Simulation summary

r2SCAN run on C54-titanium disilicide(131) surface finished: work function = 4.14 eV [lab value: TiSi2 (Fddd): work function 3.95 eV]
vdW-DF-cx run on Cd3Se2S (Cc) finished: net magnetic moment μ = 0.00 Bohr magnetons per atom
r2SCAN run on Hf3PN (Cmcm) finished: G = 120 GPa, Young's modulus = 298 GPa
r2SCAN run on As1 La1 N1 Ni2 (Cmcm) finished: G = 78 GPa, Young's modulus = 200 GPa
r2SCAN run on In2 O7 Sr4 (P21/c) finished: G = 29 GPa, Young's modulus = 76 GPa
r2SCAN+rVV10 run on Cs1 Nd1 Te3 Zn1(010) surface (Cmcm) (remark: 4f levels left out) finished: ionisation energy = 3.10 eV
Meep, on r2SCAN run on γ′-tetrairon mononitride (Pm-3m) finished: ER of the wire-grid polarizer (WGP) at 193 nm = 24.0 dB, wire-grid polarizer transmittance at 193 nm = 29 %
r2SCAN run on Ti3InO (Pm-3m) (remark: the magnetic order is undecided) finished: site magnetic moment (max.) = 0.62 Bohr magnetons, magnetic polarization J = 0.49 T, unsigned degree of spin polarisation at EF = 15 %, energy by which FM order is favored over the best competing order = 4 meV per magnetic atom
r2SCAN run on stannite Cu2ZnSiTe4 (I-42m) finished: phononic thermal conductivity κph parallel to the crystallographic a axis at 300 K from the BTE at the r2SCAN level = 9.29 W/m-K, lattice thermal conductivity along the b axis at 300 K (BTE, r2SCAN) = 9.29 W/m-K, phonon thermal conductivity along the c axis at 300 K from r2SCAN Boltzmann transport calculations = 7.32 W/m-K, phonon mean free path at 50% cumulative lattice thermal conductivity at 300 K (BTE, r2SCAN) = 145.7 nm, average lattice thermal conductivity κL at 300 K without isotope scattering (Boltzmann transport equation, r2SCAN) = 8.86 W/m-K, 4ph scattering rate Γ_4ph normalised by the total rate for heat-carrying modes at 300 K (BTE with r2SCAN force constants) = 15.2 %
HSE06, of the electrons alone, at long wavelengths run on Al1 B2 Lu1 O6 (R-3) finished: optical birefringence = 0.072, index of refraction (n) = 1.758
r2SCAN+U run on CrHf2O6 (P-1) finished: G = 118 GPa, Young's modulus = 302 GPa
DD-RSH-CAM with spin-orbit coupling run on Au1 In1 Te2 (Ibam) finished: calculated smallest vertical gap relative to the band gap Eg, both from DD-RSH-CAM = 0.00 eV
r2SCAN+rVV10 run on Ca2Ni3O8 (C2/m) finished: G = 60 GPa, Young's modulus = 159 GPa
derived from AMSET without the carriers' screening of phonons (r2SCAN's bands fitted to HSE06's, with spin-orbit coupling), and from the phonons' Boltzmann equation (r2SCAN+rVV10) run on Os1 Sb1 Te1 (P21/c) finished: maximum n-type thermoelectric figure of merit at 300 K using the computed κL = 0.0233
r2SCAN run on L21 CuAuZn2 finished: mass density = 11.49 g/cm³, formation energy with respect to competing phases = 15 meV per atom, cohesive energy = 2.72 eV/atom, N(EF) = 0.23 per eV per atom
r2SCAN run on Ba2 La1 O6 Sb1 (R-3) finished: net magnetic moment μ = 0.00 Bohr magnetons per atom